DFT results

r2SCAN+rVV10 predicts that Sr2CoIr in R3m has a mean Bader charge (Sr) of 0.94 e, a mean Bader charge (Co) of -0.28 e and a mean Bader charge (Ir) of -1.59 e. r2SCAN+rVV10 predicts that CsHoMgCl6 in P312 has a mean Bader charge (Cs) of 0.90 e, a mean Bader charge (Ho) of 2.13 e, a mean Bader charge (Mg) of 1.74 e and a mean Bader charge (Cl) of -0.80 e. r²SCAN gives Zr4Re2N in Fd-3m a mean Bader charge (Zr) of 1.42 e, a mean Bader charge (Re) of -1.90 e and a mean Bader charge (N) of -1.88 e. r2SCAN+rVV10 gives Cs2LiCmAt6 in Fm-3m a mean Bader charge (Cs) of 0.84 e, a mean Bader charge (Li) of 0.90 e, a mean Bader charge (Cm) of 1.68 e and a mean Bader charge (At) of -0.71 e. r2SCAN+rVV10 predicts that BaLaTe4 in C2/m has a mean Bader charge (Ba) of 1.39 e, a mean Bader charge (La) of 1.70 e and a mean Bader charge (Te) of -0.77 e. r²SCAN predicts that CaYCu4 in Immm has a mean Bader charge (Ca) of 1.38 e, a mean Bader charge (Y) of 1.69 e and a mean Bader charge (Cu) of -0.77 e. r²SCAN predicts that Lu3Ir2Hg in P4/mmm has a mean Bader charge (Lu) of 1.62 e, a mean Bader charge (Ir) of -1.84 e and a mean Bader charge (Hg) of -1.17 e. r²SCAN predicts that Nb4Rh3Ir in Pmmm has a mean Bader charge (Nb) of 1.08 e, a mean Bader charge (Rh) of -1.01 e and a mean Bader charge (Ir) of -1.31 e. r²SCAN gives Pd2PtAg2 in R-3m a mean Bader charge (Pd) of -0.01 e, a mean Bader charge (Pt) of -0.10 e and a mean Bader charge (Ag) of 0.06 e. r2SCAN+rVV10 gives CsKAu2Te2 in P-3m1 a mean Bader charge (Cs) of 0.76 e, a mean Bader charge (K) of 0.80 e, a mean Bader charge (Au) of -0.43 e and a mean Bader charge (Te) of -0.36 e. r2SCAN+rVV10 predicts that Fr5TlCl6 in C2/m has a mean Bader charge (Fr) of 0.86 e, a mean Bader charge (Tl) of 0.73 e and a mean Bader charge (Cl) of -0.84 e. r²SCAN predicts that Sr3Al2Sn3 in Cmcm has a mean Bader charge (Sr) of 1.32 e, a mean Bader charge (Al) of 0.59 e and a mean Bader charge (Sn) of -1.72 e. r2SCAN+U predicts that Mg30NiCrO32 in P4/mmm has a mean Bader charge (Mg) of 1.74 e, a mean Bader charge (Ni) of 1.25 e, a mean Bader charge (Cr) of 1.42 e and a mean Bader charge (O) of -1.72 e. r2SCAN+rVV10 predicts that CsPuSeF2 in Cmcm has a mean Bader charge (Cs) of 0.89 e, a mean Bader charge (Pu) of 1.95 e, a mean Bader charge (Se) of -1.25 e and a mean Bader charge (F) of -0.80 e. r2SCAN+rVV10 gives HfV2Se6 in C2/m a mean Bader charge (Hf) of 2.01 e, a mean Bader charge (V) of 1.41 e and a mean Bader charge (Se) of -0.81 e. r²SCAN gives ScRhAuZn in I-4m2 a mean Bader charge (Sc) of 1.62 e, a mean Bader charge (Rh) of -0.80 e, a mean Bader charge (Au) of -1.04 e and a mean Bader charge (Zn) of 0.22 e. r2SCAN+rVV10 predicts that BaSrSiS4 in P21/m has a mean Bader charge (Ba) of 1.54 e, a mean Bader charge (Sr) of 1.56 e, a mean Bader charge (Si) of 2.71 e and a mean Bader charge (S) of -1.45 e. r²SCAN predicts that Sc3CrB7 in Cmcm has a mean Bader charge (Sc) of 1.61 e, a mean Bader charge (Cr) of 0.89 e and a mean Bader charge (B) of -0.82 e. r²SCAN gives Sr6PdPt in R-3 a mean Bader charge (Sr) of 0.92 e, a mean Bader charge (Pd) of -2.66 e and a mean Bader charge (Pt) of -2.83 e. r²SCAN predicts that In3Sn in Fm-3m has a mean Bader charge (In) of 0.06 e and a mean Bader charge (Sn) of -0.19 e. r2SCAN+rVV10 predicts that Y2Te2S in Ibam has a mean Bader charge (Y) of 1.92 e, a mean Bader charge (Te) of -1.26 e and a mean Bader charge (S) of -1.34 e. r2SCAN+rVV10 gives Ba2LaInSe5 in Cmc21 a mean Bader charge (Ba) of 1.46 e, a mean Bader charge (La) of 1.82 e, a mean Bader charge (In) of 1.09 e and a mean Bader charge (Se) of -1.17 e. r2SCAN+rVV10 gives KAlSnS4 in I-4 a mean Bader charge (K) of 0.83 e, a mean Bader charge (Al) of 2.33 e, a mean Bader charge (Sn) of 1.62 e and a mean Bader charge (S) of -1.19 e. r²SCAN gives UPtSn in P-62m a mean Bader charge (U) of 1.53 e, a mean Bader charge (Pt) of -1.59 e and a mean Bader charge (Sn) of 0.07 e. r²SCAN predicts that KScO2 in R-3m has a mean Bader charge (K) of 0.81 e, a mean Bader charge (Sc) of 2.06 e and a mean Bader charge (O) of -1.43 e. r2SCAN+rVV10 predicts that Ti2AsTe6 in C2/m has a mean Bader charge (Ti) of 1.49 e, a mean Bader charge (As) of 0.19 e and a mean Bader charge (Te) of -0.53 e. r²SCAN gives LaAu2Al2 in I4/mmm a mean Bader charge (La) of 1.65 e, a mean Bader charge (Au) of -2.47 e and a mean Bader charge (Al) of 1.65 e. r2SCAN+rVV10 gives FrLiCdSe2 in I-4m2 a mean Bader charge (Fr) of 0.80 e, a mean Bader charge (Li) of 0.88 e, a mean Bader charge (Cd) of 0.67 e and a mean Bader charge (Se) of -1.18 e. r2SCAN+rVV10 gives La7PtCl12 in R-3 a mean Bader charge (La) of 1.72 e, a mean Bader charge (Pt) of -2.68 e and a mean Bader charge (Cl) of -0.78 e. r2SCAN+rVV10 gives BaB2Br8 in C2/c a mean Bader charge (Ba) of 1.58 e, a mean Bader charge (B) of 1.50 e and a mean Bader charge (Br) of -0.57 e. r²SCAN gives CaCuAgGa2 in I-4m2 a mean Bader charge (Ca) of 1.42 e, a mean Bader charge (Cu) of -0.34 e, a mean Bader charge (Ag) of -0.59 e and a mean Bader charge (Ga) of -0.25 e. r2SCAN+rVV10 predicts that KAuSe3 in C2/c has a mean Bader charge (K) of 0.83 e, a mean Bader charge (Au) of -0.06 e and a mean Bader charge (Se) of -0.26 e.